Calculated properties

formula	space group	case	functional	remark	result
hydroxylated (0001) surface of α-Al2O3 with a bridging OH density of 15.3 nm⁻²	-	C atom (in a molecule with no bond to the surface; bonded to 3 H and C; one of 3 alike) of intact adsorbed tBuCOOH, θ = 0.73 nm⁻²	PBEsol ΔSCF on r2SCAN+rVV10 geometries	not checked against measurements	core-level C 1s binding-energy shift (relative to C bonded to 3 H and C in gaseous tBuCOOH, a mean over 3 such atoms) -0.89 eV
MgO	Fm-3m	C on O's site, in the growth that favours it most, with chemical potentials relative to the elements of 0 eV for C and -5.95 eV for O	r2SCAN with HSE06 band edges	an unsure finite-size correction; not checked against measurements	formation energy in the +6 charge state with the Fermi level at the valence band maximum -3.48 eV
the reaction HCOOH* → HCO* + OH* on Mo(321) precovered with 3.0 (CH3)3CN per nm²	-	1.67 nm² cell	optB88-vdW//rev-vdW-DF2	not checked against measurements; the layer rearranges into a lower form than its reference; the layer has a lower arrangement that the search missed; the search may have missed a lower arrangement of the layer	surface reaction energy ΔE, each adsorbate in its own cell -1.80 eV
gaseous OsOCl2	-	name: dichlorooxoosmium	G0W0@ωB97X-D3(BJ)//ωB97X-D3(BJ)	not checked against measurements	IE of occupied level 1, numbered from the top with degenerate levels merged 9.2 eV; IE of occupied level 2, numbered from the top with degenerate levels merged 9.7 eV; IE of occupied level 3, numbered from the top with degenerate levels merged 12.3 eV; IE of occupied level 4, numbered from the top with degenerate levels merged 12.7 eV; IE of occupied level 5, numbered from the top with degenerate levels merged 13.1 eV; IE of occupied level 6, numbered from the top with degenerate levels merged 13.4 eV
O/Ru(10-11)	-	least tightly bound of 10 adsorbed O per cell (15.1 per nm²), on its energetically most favorable site, with the others kept on the surface	rev-vdW-DF2	-	largest atomic displacement in the host lattice caused by all the cell's oxygen atoms together 0.23 Å; substrate deformation energy per supercell caused by all its O atoms 1.19 eV
Al8Mo3	No. 12	interstitial carbon atom paired with a vacant aluminum site (C_i–Va_Al), V_Al(4i) whose nearest Al neighbor lies at 2.65 Å, β = 101°	GGA-PBEsol	not checked against measurements	E_f − E_f,min for C sites, Al-rich limit bounded by zero native defect formation energy 2.21 eV; E_f − E_f,min for C sites, Mo-rich limit bounded by zero native defect formation energy 1.30 eV; formation energy relative to the most stable C site, at the midpoint of the chemical potential range 1.75 eV
ferroelectric orthorhombic HfO2	-	nitrogen on the oxygen site paired with strontium on the hafnium site (N_O–Sr_Hf), most stable configuration of each charge state	HSE06	the supercell may bias an open shell's anisotropy; not checked against measurements	biaxial strain coefficient of the formation energy, (001) plane, tensile strain positive, charge state q = 0 -239 meV/%; slope of defect formation energy vs. axial tensile strain, uniaxial stress in the [100] direction, q = 0 -96 meV/%
amorphous oxide of Ga and Zn in the atomic ratio 5:1	-	Ga atom (neighbours O at 1.84, 1.84 and 1.86 Å; nearest metal Ga at 2.70 Å; 1.93 Å from the defect) with the most spin in its sphere at an O vacancy holding one H (charge 0; as H on metal; the missing O was bonded to 3 Ga and 1 Zn; nearest metals Ga at 1.6 Å, Ga at 1.9 Å, Ga at 2.0 Å, Zn at 2.6 Å and Ga at 3.5 Å)	r²SCAN	not checked against measurements; a learned potential made the glass; this method's Ga and In couplings were 30 to 70% too small in two measured radicals; the isotropic part lacks core polarization; this form is never the stable one in HSE06	⁶⁹Ga Fermi-contact hyperfine constant 2061 MHz; ⁶⁹Ga principal hyperfine coupling (smallest in magnitude) 1984 MHz; principal ⁶⁹Ga hyperfine coupling constant of intermediate magnitude 1988 MHz; principal value of A(⁶⁹Ga) with the largest magnitude 2210 MHz
α-cristobalite SiO2(101) with 4.9 single silanols per nm²	-	reaction O-Fe(iPr-amd)* + H2O + H2O → O-Fe(OH)* + HiPr-amd + H2O (co-reactant's ligand exchange; following O-H* + Fe(iPr-amd)2 → O-Fe(iPr-amd)* + HiPr-amd; the grafted Fe is bonded to one O and one OH of the surface; iPr-amd = N,N'-diisopropylacetamidinato), 1.63 nm² cell	transition-state theory on ωB97M-V//r2SCAN+rVV10	r2SCAN+rVV10 missed its lab check on barriers; the products lie above the transition state	log10 of the surface reaction rate constant in s⁻¹, starting from the adsorbed state, at 100 °C 8.8; log10 of the surface reaction rate constant in s⁻¹, starting from the adsorbed state, at 200 °C 9.4; log10 of the surface reaction rate constant in s⁻¹, starting from the adsorbed state, at 300 °C 9.8; log10 of the surface reaction rate constant in s⁻¹, starting from the adsorbed state, at 400 °C 10.1
bare Si0.5Ge0.5(100), with buckled dimers (p(2×2))	-	O atom (in OH; bonded to H, and to Si and Ge of the surface) of reacted H2O2 (split into OH (on Ge and Si) and OH (on Si)), coverage 0.82 per nm²	r2SCAN+rVV10	one random arrangement of the alloy; other products may be lower	d_O-H 0.97 Å; r(O_ads–Si_surf) 1.73 Å; r(O_ads–Ge_surf) 2.14 Å; vertical distance above the highest heavy atom of the adsorbate-free surface 0.4 Å
zinc-blende GaAs	No. 216	interstitial iron atom (Fe_i), charge +1, spin 3/2, about C3v symmetry, nucleus: As with 4 Ga at 2.47 to 2.53 Å and 1 Fe at 2.78 Å, 2.78 Å from the atom with the most spin, mean of 3 alike	PBEsol on HSE06 geometries	the isotropic part lacks core polarization; in a test radical the isotropic part was over 25% off the all-electron value	A_iso(⁷⁵As) 31.9 MHz; b(⁷⁵As) (anisotropic hf term, A∥ = a + 2b) 2.25 MHz
decomposition of adsorbed cyclo[CH(O)CHCH2CH2CHCH] to adsorbed 1,3-cyclohexadiene and adsorbed O on Rh(100)	-	chd: 1,3-cyclohexadiene	RPBE//rev-vdW-DF2	-	forward activation barrier from the adsorbed reactant 0.89 eV
amorphous oxide of In and Ga in the atomic ratio 1:1	-	O atom (bonded to 3 In and 1 Ga; 3.25 Å from the defect) at an O vacancy holding one H (charge +1; as H on metal; the missing O was bonded to 2 In and 2 Ga; nearest metals Ga at 2.1 Å, In at 2.2 Å, Ga at 2.4 Å, In at 2.9 Å and In at 3.4 Å)	HSE06 on r2SCAN geometries	such values missed their lab check; a learned potential made the glass; the structure isn't a minimum in HSE06	¹⁷O quadrupole coupling constant (C_Q) 2.83 MHz
added Na atom in a-HfSiO4	-	charge state +1, E_F at midgap, averaged over the lowest-energy site of each cell	DD-PBE0 on r2SCAN geometries	not checked against measurements; a learned potential made the glass; the glass settled further in some cells	solution energy referenced to the isolated Na atom -3.94 eV
Pb on Se's site in free-standing monolayer 2H-MoSe2	-	-	r2SCAN+rVV10	a lower bound, as the guest's own compounds aren't counted; not checked against measurements	defect formation energy in the neutral charge state, Mo-rich limit, bulk fcc Pb as the Pb reservoir 1.52 eV; defect formation energy in the neutral charge state, Se-rich limit, bulk fcc Pb as the Pb reservoir 2.55 eV
a Si vacancy near the interface of nitrided SiO2 on the polar faces of 4H-SiC	-	5.8 Å into the 4H-SiC from interface 1, the Si face, (0001), of 4H-SiC against nitrided SiO2, at a site bonded to 4 C	HISS	one site in one model; the defect moves or rebonds away from this site; the same calculation in HSE06 missed its lab check	effective correlation energy U_eff at charge state -1 0.48 eV